Computed values

[PET-OMAD-S (machine-learned potential)] InGa₃PAs₃ (space group R3m), neutral As antisite on the P site, 32-atom simulation cell, with respect to the elemental phases: formation energy = 0.03 eV
[DFT (LDA)] RbK₃Au₂P₂ (space group Pm), neutral interstitial Au, 32-atom simulation cell, with respect to the elemental phases (remark: doubtful: it includes the strain energy of another functional's geometry): formation energy = 1.07 eV
[hybrid DFT (HSE06)] HfPtAl (space group P6̄2c), neutral Hf vacancy defect, 36-atom simulation cell, with respect to the elemental phases (remark: doubtful: it includes the strain energy of another functional's geometry): formation energy = 3.83 eV
[r2SCAN+D3(BJ)-ATM] In₆GaP₄As₃ (space group Cm), neutral Li in an interstitial position, 28-atom simulation cell, with respect to the elemental phases (remark: doubtful: it includes the strain energy of another functional's geometry): formation energy = 0.06 eV
[r2SCAN+D4] CdHgZn₂Se₄ (space group P1), neutral Cd antisite on the Hg site, 32-atom simulation cell, with respect to the elemental phases (remark: doubtful: it includes the strain energy of another functional's geometry): formation energy = -1.03 eV
[r2SCAN+SOC] Ta3Mo (space group P-1), neutral Ta vacancy (site 3 of 3), 32-atom cell, Ta-rich (remark: doubtful: it includes the strain energy of another functional's geometry): formation energy = 3.39 eV
[DFT-PBEsol] Ta3Ni2 (space group I4/mmm), neutral Ta vacancy (14-fold site), 25-atom cell, Ta-rich: formation energy = 3.08 eV
[DFT-PBEsol] MgTiCu₄ (space group F4̄3m), neutral Mg vacancy defect, 24-atom simulation cell, with respect to the elemental phases: formation energy = 2.08 eV
[WC] LaRu₂Ga₃ (space group P6/mmm), neutral La vacancy defect, 36-atom simulation cell, with respect to the elemental phases (remark: doubtful: it includes the strain energy of another functional's geometry): formation energy = 3.88 eV
[MACE-MPA-0 (machine-learned potential)] WMo₃S₆Te₂ (space group P6̄m2), neutral Mo vacancy defect (next to 6 S), 36-atom simulation cell, with respect to the elemental phases (remark: doubtful: it includes the strain energy of another functional's geometry): formation energy = 5.29 eV
[hybrid DFT (HSE06)] HfPtSe2Te2 (space group P-3m1), neutral Se-on-Te antisite, 24-atom cell, from the pure elements (remark: doubtful: it includes the strain energy of another functional's geometry): formation energy = -0.90 eV
[hybrid DFT (HSE06)] CsGeO6I (space group P312), neutral I interstitial, 27-atom cell, from the pure elements (remark: doubtful: it includes the strain energy of another functional's geometry): formation energy = 3.10 eV
[r2SCAN+rVV10] GaAlSb₂ (space group Pmm2), neutral Al antisite on the Sb site (site 1 of 6), 24-atom simulation cell, with respect to the elemental phases (remark: doubtful: it includes the strain energy of another functional's geometry): formation energy = 2.16 eV
[DFT (r2SCAN)] chromium gallium carbide (space group R3̄m), neutral Ga vacancy defect, 28-atom simulation cell, with respect to the elemental phases (remark: doubtful: it includes the strain energy of another functional's geometry): formation energy = 1.21 eV
[DFT-PBEsol] RhPtPd6 (space group P4/mmm), neutral Rh vacancy, 32-atom cell, from the pure elements: formation energy = 1.12 eV
[r2SCAN+D3(BJ)] Hf₂ZrNb₂S₁₀ (space group P3m1), neutral S vacancy defect (site 9 of 10), 45-atom simulation cell, with respect to the elemental phases: formation energy = 2.10 eV